First-principles data

Crystal  Space group  System  Theory  Remark  Result
missing Ge atom close to the Al₂O₃/Ge(001) heterointerface  -  0.6 Å into the Ge from interface 1, the upper (001) face of Ge against Al2O3, at a site bonded to 2 Ge + 2 O  DFT-HSE06  one site in one model; the defect moves or rebonds away from this site; includes a wider rearrangement of the stack; its rebonding leaves an atom further out short of a bond; not converged with the cell's size; this method missed its lab check; includes rebonding  ΔQ = (Σ m_i ΔR_i²)^½ between charge states -2 and -4 14.1 amu^½ Å
F/a-HfO₂ at 6.7 F atoms nm⁻²  -  surface F atom (bonded to Hf; accepting an H bond from N; 1.7 Å below the adsorbate-free surface's top heavy atom) beside intact adsorbed N2H4, coverage 0.84 × 10¹⁴ cm⁻²  PBEsol ΔSCF on r2SCAN+rVV10 geometries  its lab check passed, but had no case like this; one small patch, and a learned potential made the glass; the surface is metastable, as it has a lower form; a bond of the surface opens  F 1s core-level binding energy (CLBE, from the surface's pre-adsorption vacuum level, aligned to one measured peak) 690.76 eV
alpha-quartz GeO₂  P3₁21, trigonal  germanium vacancy, net magnetization 0 μB (q = 0), 1 μB (q = -1), metastable geometry for q = -1  DFT-r2SCAN  one charge is never the lowest (negative U); such values missed their lab check  relaxation energy in charge state 0, from the equilibrium geometry of charge state -1 1.72 eV; dimensionless Huang–Rhys coupling constant S for the defect relaxing in charge state 0 from its charge -1 geometry 75; effective mode energy in charge state 0, one-dimensional 0/-1 configuration coordinate 20 meV; effective mode energy in charge state -1, one-dimensional 0/-1 configuration coordinate 16 meV; free-to-bound emission linewidth at 0 K (hole capture in charge state -1) 0.48 eV
α-W  -  vacancy-assisted diffusion of substitutional zirconium on tungsten sites, path: the lowest for long-range travel  DFT-r2SCAN  -  migration barrier E_m 1.94 eV
the reaction CH2CCH* + O* → CHCCH* + OH* on Rh(100)  -  -  optB88-vdW//rev-vdW-DF2  the same calculation in rev-vdW-DF2 missed its lab check  activation barrier with respect to the separately adsorbed reactants 1.08 eV
GaN (P63mc) with Sc on 2.78% of the Ga sites (1.2×10²¹ cm⁻³)  -  periodic array of neutral dopants, at the undoped r2SCAN lattice, site symmetry 3m  DFT-r2SCAN  not checked against measurements  mean nearest-neighbour distance of scandium 2.055 Å; shortest nearest-neighbour bond length at the scandium atom 2.050 Å; d_max(Sc–NN) 2.071 Å; displacement of the Sc atom from its ideal lattice site 0.03 Å; mean radius R_1 of the replaced atom's first coordination shell in the dopant-free host 1.948 Å
amorphous In-Ga oxide (In:Ga = 1:5)  -  Ga atom (with a share of the trapped electrons; neighbours O at 1.93, 1.97 and 2.00 Å; nearest metal Ga at 3.08 Å; 2.16 Å from the defect) at interstitial H (charge -1; as a hydroxyl; nearest metals Ga at 2.2 Å, Ga at 2.3 Å, In at 2.7 Å, Ga at 3.3 Å and Ga at 3.6 Å)  HSE06 ΔSCF on r2SCAN geometries  not checked against measurements; a learned potential made the glass; the structure isn't a minimum in HSE06; it may ionize in a larger cell; metals trap two of the electrons, and in HSE06 such forms are almost never as stable as charge +1; without the cell's charged background, about 0.2 eV higher per unit of positive charge  Ga 2p core-level shift (CLS) from the mean Ga binding energy in the pristine film -1.59 eV
vapor-phase ligand metathesis of SiF₄ with AlI₃ giving SiF₃I and AlFI₂  -  -  PW6B95-D3(BJ)//ωB97X-D3(BJ)  not checked against measurements; the saddle lies below the separated products  singlet TS enthalpy relative to isolated reactants (T = 298 K) 34.9 kJ/mol
rutile SnO₂  -  manganese dopant on a tin site, charge 0, spin 3/2, about D2h symmetry, nucleus: Sn with 6 O at 2.06 to 2.09 Å, 3.69 Å from the atom with the most spin, mean of 4 alike  r2SCAN on HSE06 geometries  -  spin density integrated over the atom's Voronoi cell 0.002 electrons
uncharged 180° DW in SnS-type PbSnSe₂ monolayer (top sublayer Sn/Se, bottom sublayer Pb/Se)  -  starting from a between-rows wall, a two-wall supercell 10 cells long  r2SCAN+rVV10  not checked against measurements; the wall may be at a saddle, and functionals differ widely  σ_DW (negative if stripe domains are more stable) 15.23 meV/Å; domain wall thickness from the maximum gradient between adjacent rows 9.3 Å; maximum polar displacement within a domain as a fraction of the single-domain value 0.96
zinc indium gallium oxide (ZnInGaO₄)  R3m, rhombohedral  cerium dopant on a zinc site, modeled as ordered, q = +2 defects at 1E20/cm³, no phonon scattering by electrons or holes  HSE06 (partly with r2SCAN force constants) + T-matrix and Boltzmann transport  the same calculation in r2SCAN missed its lab check on dopants that give free carriers; the defect's scattering is probably a little low; the real, disordered material conducts heat much less well  lattice thermal conductivity perpendicular to the c axis at room temperature 16.9 W m-1 K-1; lattice thermal conductivity along the c axis at room temperature 11.5 W m-1 K-1
unsaturated bond on a Si atom bonded to three C atoms, close to the interface of SiO₂ on the polar faces of 4H-SiC, model 3  -  0.6 Å into the 4H-SiC from interface 1, the Si face, (0001), of 4H-SiC against SiO2, total charge -1, reaction: Si-H + H in a bond of the channel → bare Si + H2  r2SCAN + transition-state theory with a kT/h prefactor  one path at one site in one model; the bonds that change differ from those named; the same calculation in HSE06 missed its lab check  log10 of the ZPE-corrected forward rate constant in s⁻¹ at 125 °C -5.6; log10 of the ZPE-corrected forward rate constant in s⁻¹ at 400 °C 2.2; log10(k_rev/s⁻¹) with zero-point energy correction at 125 °C 0.8; log10(k_rev/s⁻¹) with zero-point energy correction at 400 °C 6.0